Compound; Case; Functional; Remark; Result
EtNH2 adsorbed on bare monoclinic ZrO2(-111); molecular adsorption, coverage 0.75 nm⁻²; HSE06-D3//r²SCAN+rVV10; -; electronic adsorption energy ΔE_ads, exothermic negative -1.62 eV
Mo(C₆H₆)₂ on Mo(321); -; optB88-vdW//rev-vdW-DF2; "the same calculation in rev-vdW-DF2 missed its lab check; an adsorbate's ring lies on the surface, and has nearly left its metal"; adsorbate binding energy (negative = attractive) -5.04 eV
SiH2Cl2 adsorbed on fluorinated α-Al2O3(0001), with 5.1 terminal F and 5.1 bridging F per nm²; coverage 0.73 per nm², intact; HSE06-D3//r²SCAN+rVV10; "not checked against measurements; at best metastable, as a reacted form is lower in r2SCAN+rVV10"; electronic adsorption energy ΔE_ads, exothermic negative -0.50 eV
MoF₅ on Si-terminated Mo₃Si(110) with a preadsorbed CH₃ density of 5.9 × 10¹⁴ cm⁻²; surface cell area 1.35 nm²; RPBE//rev-vdW-DF2; "the same calculation in rev-vdW-DF2 missed its lab check on clean surfaces; the layer rearranges into a higher form than its reference, and a lower one may exist"; adsorbate binding energy (negative = attractive) 0.37 eV
CHF₃ adsorbate on the (110) face of fluorinated rutile SnO₂, 4.7 terminal F/nm² and 4.7 bridging F/nm²; molecular adsorption, coverage 0.78 nm⁻²; HSE06-D3//r²SCAN+rVV10; "not checked against measurements; depends on the slab's thickness"; electronic adsorption energy ΔE_ads, exothermic negative -0.27 eV
NO adsorbed on Ge(100)-(2×1), with one OH and one H on each dimer, and every OH on the same side of the row; coverage 0.78 per nm², intact; HSE06-D3//r²SCAN+rVV10; "not checked against measurements; at best metastable, as a reacted form is lower in r2SCAN+rVV10"; electronic adsorption energy ΔE_ads, exothermic negative -0.19 eV
CoH(PF3)4 adsorbed on Co/Si-terminated CoSi2(110); -; RPBE//rev-vdW-DF2; the same calculation in rev-vdW-DF2 missed its lab check; "adsorbate binding energy (negative = attractive) 0.27 eV; formation energy w.r.t. Co(s) + HF(g) + PH₃(g) + H₂(g) -5.22 eV"
adsorbed CH₃Cl on the Al-terminated ZrAl₃(110) slab in the D0₂₃ structure; -; r²SCAN+rVV10//rev-vdW-DF2; the same calculation in rev-vdW-DF2 missed its lab check; "adsorbate binding energy (negative = attractive) -0.38 eV; ΔE_form with CH₄, HCl and H₂ gases as the energy reference 0.56 eV"
H₂O on Cp-precovered Ru(101̄5) (1.8 Cp/nm²); surface cell area 1.69 nm²; rev-vdW-DF2; this method missed its lab check on clean surfaces; adsorbate binding energy (negative = attractive) -0.68 eV
AlH₃ on Al/Cu-terminated θ-CuAl₂(101); -; RPBE//rev-vdW-DF2; the same calculation in rev-vdW-DF2 missed its lab check; "adsorbate binding energy (negative = attractive) -1.18 eV; E_form (ref. Al(s), H₂(g)) 0.12 eV"
O₃ on OCH₃-functionalized α-cristobalite SiO₂(101) (4.9 OCH₃ per nm²); molecular adsorption, coverage 0.61 nm⁻²; HSE06-D3//r²SCAN+rVV10; "not checked against measurements; at best metastable, as a reacted form is lower in r2SCAN+rVV10"; electronic adsorption energy ΔE_ads, exothermic negative -0.04 eV
ZnEt2 adsorbed on bare tetragonal SrTiO3(001), SrO-ended; molecular adsorption, coverage 0.83 nm⁻²; HSE06-D3//r²SCAN+rVV10; "not checked against measurements; the real surface's reconstruction is left out"; electronic adsorption energy ΔE_ads, exothermic negative -1.77 eV
SiH(NMe2)3 adsorbed on a free monolayer of WSe2; molecular adsorption, coverage 0.66 nm⁻²; r²SCAN+rVV10; not checked against measurements; electronic adsorption energy ΔE_ads, exothermic negative -0.60 eV
Hf(NMe2)4 adsorbed on diamond(111), with one H on each top C atom; molecular adsorption, coverage 1.14 nm⁻²; HSE06-D3//r²SCAN+rVV10; not checked against measurements; electronic adsorption energy ΔE_ads, exothermic negative -0.80 eV
atomic Cl adsorbed on Co/Si-terminated CoSi(100) precovered with 4.3 PF3 per nm²; 1.17 nm² cell; r²SCAN+rVV10//rev-vdW-DF2; "the same calculation in rev-vdW-DF2 missed its lab check on clean surfaces; the slab's lower magnetic state isn't used"; "adsorbate binding energy (negative = attractive) -3.56 eV; E_ads − E_ads(clean surface), positive if weaker -0.01 eV"
ZnEt2 adsorbed on TiN(111), with a full layer of F in the places of the next N; molecular adsorption, coverage 1.08 nm⁻²; vdW-DF2; "not checked against measurements; an idealized termination"; electronic adsorption energy ΔE_ads, exothermic negative -0.45 eV
SiH4 adsorbed on Si-terminated IrSi(011) (axes b < a < c) precovered with 4.4 PF3 per nm²; surface cell area 1.57 nm²; RPBE//rev-vdW-DF2; the same calculation in rev-vdW-DF2 missed its lab check on clean surfaces; adsorbate binding energy (negative = attractive) 0.14 eV
SiH₃(NiPr₂) on bare wurtzite-structured ZnO(101̄0); molecular adsorption, coverage 0.75 nm⁻²; r²SCAN+rVV10; "not checked against measurements; at best metastable, as a reacted form is lower in r2SCAN+rVV10"; electronic adsorption energy ΔE_ads, exothermic negative -1.49 eV
SiH3(NMe2) adsorbed on bare zinc-blende ZnS(110); molecular adsorption, coverage 0.82 nm⁻²; RPBE-D3//r²SCAN+rVV10; the same calculation in r2SCAN+rVV10 missed its lab check; electronic adsorption energy ΔE_ads, exothermic negative -0.90 eV
C₂H₄ on Rh(100); -; optB88-vdW//rev-vdW-DF2; the same calculation in rev-vdW-DF2 missed its lab check; "adsorbate binding energy (negative = attractive) -1.40 eV; reaction energy of formation from gaseous CH₄ and gaseous H₂ 0.92 eV"
Cl adatom on Si-terminated TaSi₂(101̄2) at an Si precoverage of 5.9 nm⁻²; surface cell area 1.53 nm²; RPBE//rev-vdW-DF2; "the same calculation in rev-vdW-DF2 missed its lab check on clean surfaces; the search may have missed a lower arrangement of the layer"; "adsorbate binding energy (negative = attractive) -3.06 eV; E_ads − E_ads(clean surface), positive if weaker 0.05 eV"
adsorbed O₃ on bare Re(0001); molecular adsorption, coverage 0.95 nm⁻²; r²SCAN+rVV10; "this method missed its lab check; at best metastable, as a reacted form is lower in r2SCAN+rVV10"; electronic adsorption energy ΔE_ads, exothermic negative -3.79 eV
SiI3OC(CH3)(CHC(CH3)(O)) adsorbed on Ni/Si-terminated NiSi(010) (axes b < a < c); -; RPBE//rev-vdW-DF2; "the same calculation in rev-vdW-DF2 missed its lab check; a lower, chelated state may have been missed; may include a sideways shift of the top layer, which this method favours"; "adsorbate binding energy (negative = attractive) -0.36 eV; formation energy against CH₄(g), H₂O(g), SiH₄(g), HI(g) and H₂(g) 4.08 eV"
Zr(NMe2)4 adsorbed on bare Cu(100); coverage 0.99 per nm², intact; rev-vdW-DF2; the same calculation in r2SCAN+rVV10 missed its lab check; electronic adsorption energy ΔE_ads, exothermic negative -1.83 eV
acetylacetone (enol) adsorbed on bare β-Si3N4(10-10); coverage 0.76 per nm², intact; rev-vdW-DF2//r²SCAN+rVV10; "not checked against measurements; at best metastable, as a reacted form is lower in r2SCAN+rVV10; a bond of the surface opens"; electronic adsorption energy ΔE_ads, exothermic negative -3.22 eV
Al(acac)Cl2 adsorbed on Al/Cu-terminated η2-CuAl(001) (axes b < c < a); acac: acetylacetonate; RPBE//rev-vdW-DF2; the same calculation in rev-vdW-DF2 missed its lab check; "adsorbate binding energy (negative = attractive) -0.49 eV; formation energy relative to Al(s), CH₄(g), H₂O(g), HCl(g) and H₂(g) 1.75 eV"
SiHCl₃ adsorbed on bare rutile-phase TiO₂(110); molecular adsorption, coverage 0.87 nm⁻²; HSE06-D3//r²SCAN+rVV10; "not checked against measurements; depends on the slab's thickness; at best metastable, as a reacted form is lower in r2SCAN+rVV10"; electronic adsorption energy ΔE_ads, exothermic negative -0.99 eV
atomic F adsorbed on Ru/Si-terminated CsCl-type RuSi(110) precovered with 14.4 Si per nm²; surface cell area 0.97 nm²; rev-vdW-DF2; "this method missed its lab check on clean surfaces; the surface itself rearranges"; "adsorbate binding energy (negative = attractive) -5.28 eV; E_ads − E_ads(clean surface), positive if weaker -0.58 eV"
H2 adsorbed on Al-terminated γ-TiAl(110) precovered with 11.0 Cl per nm²; 1.37 nm² cell; rev-vdW-DF2; "this method missed its lab check on clean surfaces; the surface itself rearranges; the layer rearranges into a lower form than its reference; may include a further rebuilding of the surface; the layer is metastable"; "adsorbate binding energy (negative = attractive) -0.06 eV; E_ads − E_ads(clean surface), positive if weaker -0.01 eV"
NH₃* on Al/Ru-terminated RuAl(110); -; optB88-vdW//rev-vdW-DF2; the same calculation in rev-vdW-DF2 missed its lab check; adsorbate binding energy (negative = attractive) -1.05 eV
SiCl₄ on Si-terminated tetragonal WSi₂(112) in the presence of preadsorbed oxygen (12.1 × 10¹⁴ atoms/cm²); surface cell area 1.24 nm²; RPBE//rev-vdW-DF2; "the same calculation in rev-vdW-DF2 missed its lab check on clean surfaces; the surface itself rearranges; may include a further rebuilding of the surface"; "adsorbate binding energy (negative = attractive) 0.27 eV; E_ads − E_ads(clean surface), positive if weaker 0.04 eV"
Si(OEt)4 adsorbed on bare GaAs(110); coverage 0.74 per nm², intact; RPBE-D3//r²SCAN+rVV10; the same calculation in r2SCAN+rVV10 missed its lab check; electronic adsorption energy ΔE_ads, exothermic negative -0.85 eV